First-principles data

rutile TiO2 supercell (16 formula units) with 3 Ta and 1 Li substituting for Ti atoms, energetically most favorable arrangement found, stress-free monoclinic cell (Cm), referred to ideal rutile axes with a ≤ b
functional: r2SCAN+rVV10
remark: not checked against measurements; the rutile cell can't hold a distortion that may lower it
a: 4.624 Å
b-axis length: 4.624 Å
c-axis lattice constant: 2.970 Å
Vf.u.: 31.76 Å3

bare a-HfO2, surface Hf atom (bonded to 5 O, and to S of the adsorbate; 1.7 Å below the adsorbate-free surface's top heavy atom) beside reacted H2S (split into SH (on Hf) and H (on O)), 0.84 nm⁻² coverage
functional: r2SCAN on r2SCAN+rVV10 geometries
remark: one small patch, and a learned potential made the glass; other products may be lower
Bader effective charge of hafnium in the ground state: 2.55 e
Bader charge on core-ionised Hf, counting the hole's positive charge: 2.61 e

Zr (P63/mmc), dissolved Ir
functional: PBEsol on r2SCAN geometries
remark: the same calculation in r2SCAN missed its lab check; this route is in doubt
equilibrium activation energy for diffusion by the interstitial mechanism, relative to its most stable site: 1.21 eV

one H sitting in an O vacancy of amorphous Ga-Sn oxide having Ga:Sn = 1:1, averaged over sites, Fermi level at EC, chemical potentials from ½O2 and ½H2
functional: DFT (r2SCAN)
remark: a learned potential made the glass; not checked against measurements; some of its traps are shallow in r2SCAN, and may ionise in a larger cell; at some sites another trap is over 1 eV lower
energy required to form the defect in charge state -1: 4.71 eV

Ni (Fm-3m), freestanding 2.2-nm-thick (111)-oriented thin film, conduction along [1-21] at 300 K, 11 atomic planes thick
functional: RPBE on rescaled PBEsol geometries
remark: not checked against measurements
width-normalised ballistic conductance for a chemical potential shift of -0.2 eV: 42.3 G₀/nm
width-normalised ballistic conductance for a chemical potential shift of -0.1 eV: 42.2 G₀/nm
width-normalised ballistic conductance for a chemical potential shift of +0.1 eV: 43.9 G₀/nm
width-normalised ballistic conductance for a chemical potential shift of +0.2 eV: 39.0 G₀/nm

Cl (one atom) on suspended graphene with a 21.8° tilt boundary of pentagons and heptagons
functional: RPBE-D3(0) on r2SCAN+rVV10 geometries
remark: r2SCAN+rVV10 missed the one such barrier measured; bonds of the sheet break open; a lower site may be missing; the atom probably desorbs more easily than it passes; partly strain, at r2SCAN+rVV10's lattice constant
activation energy for crossing the sheet from the site where it lands: 8.27 eV

4H-SiC, Ca-for-Si substitution, 4H polytype, charge -1, spin 1/2, on the quasi-cubic site of Si, about Cs symmetry, nucleus: Si with 4 C at 1.87 to 1.89 Å, 3.21 Å from the atom with the most spin
functional: DD-PBE0 on HSE06 geometries
Voronoi spin population of the atom: 0.001 electrons

Si3Ge (P-4m2) with Bi on 1.04% of the Si sites (3.8×10²⁰ cm⁻³), ordered alloy, periodic array of neutral dopants, site beside 2 Si and 2 Ge, at the undoped r2SCAN lattice, site symmetry mm2, no spin-orbit coupling
functional: TASK on r2SCAN geometries
remark: the same calculation in HSE06 missed its lab check; another form is close in energy, and other methods may prefer it
electron optical mass parallel to c for the rigid-band host at equal carrier concentration: 0.345 m0
optical effective mass perpendicular to the c axis (undoped host, rigid bands, same electron concentration): 0.496 m0

Ge, Sb–vacancy pair (E center) (Sb_Ge–v_Ge), at the measured lattice, charge -2, spin 1/2, about Cs symmetry, nucleus: Ge with 3 Ge at 2.48 to 2.53 Å, with the most spin, mean of 2 alike
functional: r2SCAN on HSE06 geometries
remark: probably depends on the cell's size
Voronoi spin population of the atom: 0.142 electrons

low quartz (SiO2), Al-N pair (Al_Si–N_O), most favourable atomic arrangement for each defect charge
functional: hybrid DFT (HSE06)
remark: the pair may not be bound; the supercell may bias an open shell's anisotropy; not checked against measurements
thermodynamic transition level ε(0/-1) relative to the valence band maximum at a hydrostatic volumetric strain of -1.5%: 3.108 eV
thermodynamic transition level ε(0/-1) relative to the valence band maximum at a hydrostatic volumetric strain of +1.5%: 3.125 eV
(0/-1) charge transition level above the VBM at -2% biaxial strain in the (001) plane: 3.106 eV
(0/-1) charge transition level above the VBM at +2% biaxial strain in the (001) plane: 3.117 eV
CTL (0/-1) from the valence band edge at -1% strain, [100] uniaxial loading, most favourable orientation: 3.127 eV
CTL (0/-1) from the valence band edge at +1% strain, [100] uniaxial loading, most favourable orientation: 3.117 eV

a-Si2N2O (1.7 NH2 nm⁻², 3.4 OH nm⁻², 3.4 NH nm⁻²), etch step (*N)(*O)2Si(NH2) + H2O(g) → (*N)(*O)Si(NH2)(OH) + *OH (H2O breaking the Si-O back bond), cleavage of the 1.63 Å bond of the Si initially coordinated by O at 1.63 and 1.64 Å and N at 1.71 and 1.72 Å, cell area 1.18 nm²
functional: HSE06-D3(BJ)//r2SCAN+rVV10
remark: one patch of a glass that a learned potential made; one site of one small amorphous model; the surface is metastable, as it has a lower form
theoretical HOMO–LUMO gap of the thin slab before the step, including surface states: 5.19 eV
slab HOMO energy vs. vacuum before the reaction step: -6.25 eV
slab LUMO energy vs. vacuum before the reaction step: -1.06 eV

near-interface Si dangling bond (back bonds: 2 Si, 1 O) in HfO2 on Si(001), 0.4 Å into the Si from interface 1, the upper (001) face of Si against HfO2, total charge 0, reaction: Si-H + NH3 → Si-NH2 + H2
functional: r2SCAN+rVV10
remark: one path at one site in one model; not checked against measurements
forward reaction barrier: 1.47 eV

amorphous In-Zn-O with In:Zn = 1:5, O atom (bonded to 1 In and 2 Zn; to 1 In and 3 Zn without the defect; 1.73 Å from the defect) at interstitial H (charge +1; as a hydroxyl; nearest metals Zn at 2.2 Å, Zn at 2.4 Å, Zn at 2.6 Å, Zn at 2.7 Å and In at 2.8 Å)
functional: DFT (r2SCAN)
remark: such values missed their lab check; a learned potential made the glass
NQCC C_Q for ¹⁷O: 3.38 MHz
quadrupolar asymmetry: 0.81

HfSiO4 (I41/amd), B on Si's site next to La on Hf's site, charge 0, Cs symmetry
functional: HSE06 at r2SCAN's lattice
average B–O bond length over 2 bonds to the defect B: 1.375 Å

monoclinic ZrO2 (P21/c), Mo on Zr's site, charge 0, spin 1, about C1 symmetry, nucleus: Zr with 7 O at 2.06 to 2.26 Å, 3.45 Å from the atom with the most spin
functional: PBEsol on HSE06 geometries
Voronoi spin population of the atom: 0.007 electrons

Ru (P63/mmc), substitutional-interstitial W-C pair (W on the Ru site), separated by 2.07 Å, 4 host atoms adjacent to both, 5 Ru around C, 96-site supercell
functional: DFT (r2SCAN)
change in total relaxation volume on association of the two defects: -0.1 Å3
largest displacement among the host lattice atoms: 0.12 Å
W Bader charge: 1.01 e
shortest tungsten-ruthenium distance: 2.58 Å
off-center displacement of W: 0.12 Å
C Bader charge: -0.97 e